Simulation summary

| compound | theory | theoretical largest gap near EF [eV] | theoretical gap between the highest occupied and lowest unoccupied levels [eV] |
|---|---|---|---|
| pyrochlore Pt2Tl2O7 | r2SCAN | 1.056 | 1.056 |